Relaxed structures from a DFT study of N2 adsorbed on Ru(0001) precovered with 1.3 dmpd per nm²

They can include metastable forms and reference structures, such as a clean host or a free molecule. Learned potentials proposed many of the starting structures, and made any amorphous part.

A slab (C14H22N2Ru100), relaxed in rev-vdW-DF2 with the first 50 atoms held:
138
Lattice="13.5531 0 0 -6.7765 11.7373 0 0 0 25" pbc="T T F"
Ru 0 1.565 6
Ru 2.711 1.565 6
Ru 5.421 1.565 6
Ru 8.132 1.565 6
Ru 10.842 1.565 6
Ru -1.355 3.912 6
Ru 1.355 3.912 6
Ru 4.066 3.912 6
Ru 6.777 3.912 6
Ru 9.487 3.912 6
Ru -2.711 6.26 6
Ru 0 6.26 6
Ru 2.711 6.26 6
Ru 5.421 6.26 6
Ru 8.132 6.26 6
Ru -4.066 8.607 6
Ru -1.355 8.607 6
Ru 1.355 8.607 6
Ru 4.066 8.607 6
Ru 6.776 8.607 6
Ru -5.421 10.955 6
Ru -2.711 10.955 6
Ru 0 10.955 6
Ru 2.711 10.955 6
Ru 5.421 10.955 6
Ru 1.355 0.782 8.138
Ru 4.066 0.782 8.138
Ru 6.777 0.782 8.138
Ru 9.487 0.782 8.138
Ru 12.198 0.782 8.138
Ru 0 3.13 8.138
Ru 2.711 3.13 8.138
Ru 5.421 3.13 8.138
Ru 8.132 3.13 8.138
Ru 10.843 3.13 8.138
Ru -1.355 5.477 8.138
Ru 1.355 5.477 8.138
Ru 4.066 5.477 8.138
Ru 6.777 5.477 8.138
Ru 9.487 5.477 8.138
Ru -2.711 7.825 8.138
Ru 0 7.825 8.138
Ru 2.711 7.825 8.138
Ru 5.421 7.825 8.138
Ru 8.132 7.825 8.138
Ru -4.066 10.172 8.138
Ru -1.355 10.172 8.138
Ru 1.355 10.172 8.138
Ru 4.066 10.172 8.138
Ru 6.777 10.172 8.138
Ru 4.068 3.906 10.226
Ru 6.773 8.595 10.231
Ru 0 1.573 10.277
Ru 2.702 1.556 10.29
Ru 5.434 1.573 10.285
Ru 8.134 1.556 10.263
Ru 10.835 1.566 10.284
Ru -1.355 3.917 10.277
Ru 1.357 3.925 10.28
Ru 6.77 3.914 10.276
Ru 9.49 3.917 10.269
Ru 8.138 6.25 10.282
Ru -2.716 6.258 10.273
Ru -0.003 6.259 10.255
Ru 2.718 6.252 10.272
Ru 5.417 6.257 10.277
Ru -4.074 8.618 10.28
Ru -1.352 8.621 10.27
Ru 1.356 8.602 10.28
Ru 4.061 8.611 10.266
Ru -5.43 10.953 10.264
Ru -2.7 10.95 10.254
Ru 0.001 10.958 10.27
Ru 2.714 10.958 10.267
Ru 5.424 10.953 10.272
Ru 1.329 0.817 12.348
Ru 6.804 0.828 12.32
Ru 9.503 0.798 12.329
Ru 12.176 0.807 12.328
Ru -0.008 3.088 12.333
Ru 2.706 3.112 12.339
Ru 5.452 3.116 12.345
Ru 8.14 3.136 12.334
Ru 10.841 3.125 12.333
Ru 6.804 5.462 12.324
Ru 9.492 5.474 12.336
Ru -2.734 7.803 12.315
Ru -0.04 7.834 12.344
Ru 2.751 7.84 12.336
Ru 5.41 7.841 12.333
Ru 8.142 7.796 12.349
Ru -1.336 10.155 12.346
Ru 4.06 10.186 12.317
Ru 4.093 0.794 12.355
Ru -1.392 5.469 12.365
Ru 4.102 5.484 12.429
Ru 6.748 10.178 12.414
Ru 1.32 5.472 12.478
Ru -4.023 10.174 12.465
Ru 1.368 10.175 12.467
C 3.901 4.066 14.127
C -0.015 6.279 14.107
C 6.949 8.805 14.143
C -2.706 11.023 14.096
H 4.033 0.415 14.317
H 2.988 3.388 14.261
H 7.864 8.14 14.287
C -5.159 10.864 14.347
C 2.425 6.104 14.382
H 0.02 7.392 14.354
N 1.374 10.164 14.413
H 1.573 0.242 14.48
C 3.733 5.454 14.549
H -1.005 5.878 14.458
H 2.465 7.212 14.532
C 7.093 10.208 14.526
H -1.73 10.633 14.481
H 4.777 3.548 14.569
C 1.128 5.492 14.591
H 6.075 8.293 14.584
C -3.861 10.263 14.588
H 0.023 3.728 15.177
H -2.8 8.484 15.21
H 12.81 0.198 15.284
H 5.735 5.748 15.333
H 5.076 10.436 15.281
C 6.084 10.846 15.448
C 0.855 4.356 15.541
C 4.696 6.049 15.544
H 4.635 7.148 15.535
N 1.359 10.124 15.539
C -3.602 9.15 15.571
H 1.726 3.711 15.707
H -4.488 8.539 15.778
H 0.56 4.773 16.521
H -3.27 9.589 16.529
H 6.363 10.672 16.504
H 4.44 5.715 16.567

A slab (C14H22N2Ru100), relaxed in rev-vdW-DF2 with the first 50 atoms held:
138
Lattice="13.5531 0 0 -6.7765 11.7373 0 0 0 25" pbc="T T F"
Ru 0 1.565 6
Ru 2.711 1.565 6
Ru 5.421 1.565 6
Ru 8.132 1.565 6
Ru 10.842 1.565 6
Ru -1.355 3.912 6
Ru 1.355 3.912 6
Ru 4.066 3.912 6
Ru 6.777 3.912 6
Ru 9.487 3.912 6
Ru -2.711 6.26 6
Ru 0 6.26 6
Ru 2.711 6.26 6
Ru 5.421 6.26 6
Ru 8.132 6.26 6
Ru -4.066 8.607 6
Ru -1.355 8.607 6
Ru 1.355 8.607 6
Ru 4.066 8.607 6
Ru 6.776 8.607 6
Ru -5.421 10.955 6
Ru -2.711 10.955 6
Ru 0 10.955 6
Ru 2.711 10.955 6
Ru 5.421 10.955 6
Ru 1.355 0.782 8.138
Ru 4.066 0.782 8.138
Ru 6.777 0.782 8.138
Ru 9.487 0.782 8.138
Ru 12.198 0.782 8.138
Ru 0 3.13 8.138
Ru 2.711 3.13 8.138
Ru 5.421 3.13 8.138
Ru 8.132 3.13 8.138
Ru 10.843 3.13 8.138
Ru -1.355 5.477 8.138
Ru 1.355 5.477 8.138
Ru 4.066 5.477 8.138
Ru 6.777 5.477 8.138
Ru 9.487 5.477 8.138
Ru -2.711 7.825 8.138
Ru 0 7.825 8.138
Ru 2.711 7.825 8.138
Ru 5.421 7.825 8.138
Ru 8.132 7.825 8.138
Ru -4.066 10.172 8.138
Ru -1.355 10.172 8.138
Ru 1.355 10.172 8.138
Ru 4.066 10.172 8.138
Ru 6.777 10.172 8.138
Ru 5.43 1.568 10.229
Ru -1.345 3.91 10.247
Ru -0.01 1.569 10.28
Ru 2.715 1.558 10.278
Ru 8.14 1.57 10.277
Ru 10.835 1.567 10.266
Ru 1.353 3.911 10.286
Ru 4.06 3.912 10.267
Ru 6.775 3.914 10.281
Ru 9.484 3.915 10.278
Ru -2.713 6.258 10.276
Ru 0.008 6.261 10.281
Ru 2.717 6.261 10.267
Ru 5.421 6.258 10.28
Ru 8.126 6.26 10.274
Ru -4.069 8.609 10.282
Ru -1.346 8.605 10.252
Ru 1.351 8.592 10.269
Ru 4.067 8.602 10.287
Ru 6.777 8.603 10.278
Ru 2.706 10.95 10.273
Ru -5.43 10.954 10.265
Ru -2.708 10.964 10.264
Ru -0.012 10.953 10.274
Ru 5.423 10.951 10.271
Ru 9.456 0.746 12.343
Ru 1.353 0.774 12.322
Ru 6.804 0.784 12.342
Ru 0.041 3.102 12.34
Ru 2.689 3.112 12.323
Ru 8.105 3.144 12.325
Ru -1.375 5.473 12.329
Ru 4.093 5.48 12.33
Ru 6.768 5.466 12.335
Ru 0.019 7.818 12.347
Ru 2.721 7.841 12.33
Ru 5.433 7.817 12.342
Ru 8.123 7.819 12.337
Ru 4.056 10.133 12.35
Ru 6.813 10.147 12.334
Ru -4.118 10.178 12.343
Ru 1.371 10.154 12.32
Ru 12.198 0.747 12.414
Ru 4.049 0.801 12.426
Ru 5.417 3.154 12.354
Ru 10.795 3.153 12.446
Ru 9.479 5.508 12.355
Ru -2.734 7.824 12.353
Ru 1.376 5.477 12.47
Ru -1.328 10.137 12.478
C 10.876 0.159 14.139
C 5.399 1.374 14.111
C -2.653 4.674 14.136
C -1.411 8.604 14.114
H 9.839 0.611 14.281
H 6.442 0.921 14.261
H -2.412 8.104 14.349
C 11.95 2.439 14.372
H -1.654 5.163 14.367
N 1.355 5.474 14.415
C -2.439 10.829 14.382
C 4.274 0.549 14.546
C 12.007 0.987 14.543
H 5.412 2.399 14.545
H -0.62 2.945 14.537
H 10.086 5.324 14.531
H -0.584 7.939 14.47
H -3.428 10.329 14.537
C 10.779 3.272 14.565
C -1.278 9.986 14.592
H 4.09 10.878 14.582
H 8.704 3.376 15.164
H 0.806 9.89 15.162
H 3.047 2.167 15.304
H 6.484 11.106 15.256
H 0.416 1.001 15.414
C 13.037 0.423 15.483
H 2.34 0.537 15.481
C 3.275 1.112 15.52
C 9.657 2.944 15.518
N 1.301 5.465 15.541
C -0.148 10.303 15.537
H 9.513 1.869 15.673
H -0.017 11.378 15.706
H 12.675 0.488 16.526
H 9.884 3.391 16.503
H -0.354 9.834 16.516
H 3.669 1.043 16.552

A slab (C14H22N2Ru100), relaxed in rev-vdW-DF2 with the first 50 atoms held:
138
Lattice="13.5531 0 0 -6.7765 11.7373 0 0 0 25" pbc="T T F"
Ru 0 1.565 6
Ru 2.711 1.565 6
Ru 5.421 1.565 6
Ru 8.132 1.565 6
Ru 10.842 1.565 6
Ru -1.355 3.912 6
Ru 1.355 3.912 6
Ru 4.066 3.912 6
Ru 6.777 3.912 6
Ru 9.487 3.912 6
Ru -2.711 6.26 6
Ru 0 6.26 6
Ru 2.711 6.26 6
Ru 5.421 6.26 6
Ru 8.132 6.26 6
Ru -4.066 8.607 6
Ru -1.355 8.607 6
Ru 1.355 8.607 6
Ru 4.066 8.607 6
Ru 6.776 8.607 6
Ru -5.421 10.955 6
Ru -2.711 10.955 6
Ru 0 10.955 6
Ru 2.711 10.955 6
Ru 5.421 10.955 6
Ru 1.355 0.782 8.138
Ru 4.066 0.782 8.138
Ru 6.777 0.782 8.138
Ru 9.487 0.782 8.138
Ru 12.198 0.782 8.138
Ru 0 3.13 8.138
Ru 2.711 3.13 8.138
Ru 5.421 3.13 8.138
Ru 8.132 3.13 8.138
Ru 10.843 3.13 8.138
Ru -1.355 5.477 8.138
Ru 1.355 5.477 8.138
Ru 4.066 5.477 8.138
Ru 6.777 5.477 8.138
Ru 9.487 5.477 8.138
Ru -2.711 7.825 8.138
Ru 0 7.825 8.138
Ru 2.711 7.825 8.138
Ru 5.421 7.825 8.138
Ru 8.132 7.825 8.138
Ru -4.066 10.172 8.138
Ru -1.355 10.172 8.138
Ru 1.355 10.172 8.138
Ru 4.066 10.172 8.138
Ru 6.777 10.172 8.138
Ru 2.716 1.565 10.225
Ru -1.353 3.915 10.249
Ru 6.785 8.618 10.232
Ru 0.012 1.564 10.263
Ru 5.421 1.554 10.284
Ru 8.131 1.555 10.265
Ru 10.842 1.567 10.287
Ru 1.344 3.904 10.278
Ru 4.072 3.923 10.291
Ru 6.783 3.907 10.25
Ru 9.478 3.912 10.282
Ru -2.715 6.258 10.275
Ru -0.008 6.259 10.283
Ru 2.706 6.259 10.282
Ru 5.422 6.267 10.264
Ru 8.121 6.257 10.283
Ru -4.057 8.606 10.28
Ru -1.351 8.608 10.263
Ru 1.354 8.61 10.274
Ru 4.062 8.608 10.261
Ru -5.424 10.962 10.278
Ru -2.712 10.959 10.282
Ru 0.002 10.953 10.264
Ru 2.709 10.953 10.272
Ru 5.422 10.95 10.279
Ru 12.178 0.744 12.345
Ru 4.09 0.765 12.347
Ru 6.756 0.755 12.318
Ru 9.504 0.799 12.325
Ru 2.723 3.145 12.338
Ru 1.388 5.503 12.332
Ru 4.021 5.485 12.344
Ru 9.496 5.513 12.321
Ru -2.704 7.821 12.335
Ru -0.009 7.802 12.326
Ru 2.688 7.811 12.318
Ru 8.161 7.831 12.348
Ru -4.038 10.156 12.322
Ru -1.383 10.166 12.327
Ru 4.068 10.193 12.32
Ru 6.757 10.171 12.336
Ru 1.366 0.749 12.428
Ru 5.428 3.098 12.354
Ru 8.163 3.088 12.365
Ru 10.805 3.129 12.361
Ru -1.364 5.518 12.366
Ru 5.402 7.845 12.419
Ru -0.014 3.163 12.468
Ru 6.797 5.442 12.465
Ru 1.361 10.172 12.466
C 2.496 1.635 14.122
C -1.391 3.901 14.094
C 6.738 3.877 14.086
C 6.695 8.357 14.148
H 2.625 2.765 14.261
H 5.741 3.344 14.31
H 11.217 3.307 14.347
H 7.73 7.901 14.286
C -0.009 1.878 14.373
C 5.642 6.073 14.358
N 1.365 10.169 14.419
C 1.212 1.079 14.547
H 12.606 1.285 14.524
H 7.565 3.22 14.468
H -1.54 4.957 14.452
H 4.657 5.551 14.491
C 5.556 7.527 14.532
H 3.386 1.137 14.562
C -0.138 3.307 14.581
C 6.818 5.255 14.585
H 6.701 9.37 14.589
H 0.824 5.149 15.181
H 8.887 5.212 15.208
H 3.525 7.582 15.275
H 4.347 9.162 15.276
H -4.806 10.942 15.332
C 4.493 8.084 15.445
C 0.703 4.112 15.538
N 1.378 10.163 15.543
H 6.985 11.186 15.54
C -5.588 11.687 15.545
C 7.914 5.589 15.564
H 1.7 3.687 15.701
H 8.012 6.664 15.757
H 0.194 4.149 16.517
H 7.691 5.1 16.529
H 4.772 7.932 16.505
H 1.352 0.343 16.566

A slab (C14H22N2Ru100), relaxed in rev-vdW-DF2 with the first 50 atoms held:
138
Lattice="13.5531 0 0 -6.7765 11.7373 0 0 0 25" pbc="T T F"
Ru 0 1.565 6
Ru 2.711 1.565 6
Ru 5.421 1.565 6
Ru 8.132 1.565 6
Ru 10.842 1.565 6
Ru -1.355 3.912 6
Ru 1.355 3.912 6
Ru 4.066 3.912 6
Ru 6.777 3.912 6
Ru 9.487 3.912 6
Ru -2.711 6.26 6
Ru 0 6.26 6
Ru 2.711 6.26 6
Ru 5.421 6.26 6
Ru 8.132 6.26 6
Ru -4.066 8.607 6
Ru -1.355 8.607 6
Ru 1.355 8.607 6
Ru 4.066 8.607 6
Ru 6.776 8.607 6
Ru -5.421 10.955 6
Ru -2.711 10.955 6
Ru 0 10.955 6
Ru 2.711 10.955 6
Ru 5.421 10.955 6
Ru 1.355 0.782 8.138
Ru 4.066 0.782 8.138
Ru 6.777 0.782 8.138
Ru 9.487 0.782 8.138
Ru 12.198 0.782 8.138
Ru 0 3.13 8.138
Ru 2.711 3.13 8.138
Ru 5.421 3.13 8.138
Ru 8.132 3.13 8.138
Ru 10.843 3.13 8.138
Ru -1.355 5.477 8.138
Ru 1.355 5.477 8.138
Ru 4.066 5.477 8.138
Ru 6.777 5.477 8.138
Ru 9.487 5.477 8.138
Ru -2.711 7.825 8.138
Ru 0 7.825 8.138
Ru 2.711 7.825 8.138
Ru 5.421 7.825 8.138
Ru 8.132 7.825 8.138
Ru -4.066 10.172 8.138
Ru -1.355 10.172 8.138
Ru 1.355 10.172 8.138
Ru 4.066 10.172 8.138
Ru 6.777 10.172 8.138
Ru 5.431 1.565 10.229
Ru 1.357 3.915 10.248
Ru 9.494 3.907 10.25
Ru -4.062 8.619 10.232
Ru 8.13 1.547 10.27
Ru 0.003 1.565 10.281
Ru 2.72 1.565 10.264
Ru 10.839 1.561 10.277
Ru -1.366 3.907 10.281
Ru 4.053 3.904 10.279
Ru 6.78 3.926 10.289
Ru -2.725 6.254 10.281
Ru -0.004 6.263 10.283
Ru 2.707 6.258 10.284
Ru 5.417 6.256 10.276
Ru 8.13 6.268 10.266
Ru -1.34 8.61 10.274
Ru 1.355 8.604 10.265
Ru 4.057 8.613 10.274
Ru 6.779 8.604 10.269
Ru -5.421 10.953 10.273
Ru -2.714 10.961 10.285
Ru -0.004 10.959 10.27
Ru 2.713 10.953 10.264
Ru 5.418 10.953 10.281
Ru 1.332 0.741 12.348
Ru 6.788 0.787 12.332
Ru 9.493 0.756 12.317
Ru 12.201 0.781 12.333
Ru 5.434 3.141 12.336
Ru -1.349 5.511 12.319
Ru 4.099 5.507 12.332
Ru 6.731 5.482 12.347
Ru -2.682 7.834 12.347
Ru -0.011 7.795 12.327
Ru 2.725 7.799 12.328
Ru 5.384 7.836 12.327
Ru -4.078 10.171 12.334
Ru -1.362 10.159 12.315
Ru 4.095 10.178 12.33
Ru 6.746 10.188 12.327
Ru 4.075 0.752 12.429
Ru -0.037 3.131 12.361
Ru 8.136 3.095 12.353
Ru 10.872 3.087 12.364
Ru 1.343 5.513 12.367
Ru 8.111 7.845 12.418
Ru 2.695 3.161 12.47
Ru 9.507 5.44 12.463
Ru 1.353 10.16 12.462
C 5.199 1.633 14.132
C 1.319 3.901 14.092
C 9.438 3.869 14.084
C -4.165 8.348 14.154
H 5.325 2.76 14.27
H 0.373 3.306 14.341
H 8.445 3.328 14.309
C 8.336 6.063 14.345
H -3.13 7.894 14.292
C 2.695 1.875 14.376
H 1.169 4.957 14.45
N 1.326 10.161 14.414
C 3.914 1.074 14.547
H 1.755 1.285 14.523
H 10.269 3.219 14.467
H 7.351 5.538 14.477
C 8.247 7.516 14.529
H 6.088 1.135 14.573
C 2.57 3.305 14.583
C 9.511 5.247 14.583
H -4.163 9.36 14.596
H 3.543 5.143 15.178
H -1.976 5.212 15.22
H 6.219 7.56 15.277
H 7.034 9.14 15.291
H -2.109 10.927 15.316
C 7.185 8.062 15.45
C 3.411 4.11 15.54
N 1.293 10.178 15.539
H -3.87 11.176 15.528
C -2.888 11.674 15.536
C -2.954 5.581 15.572
H 4.403 3.677 15.715
H -2.863 6.655 15.771
H 2.895 4.157 16.517
H 10.374 5.083 16.532
H 7.471 7.898 16.506
H 4.055 0.319 16.56
